Computed values

Ir3Sn7 (space group Im-3m); PBEsol, Reuss's bound at 300 K; PBEsol Reuss bulk modulus K$_R$ at room temperature 121.2 GPa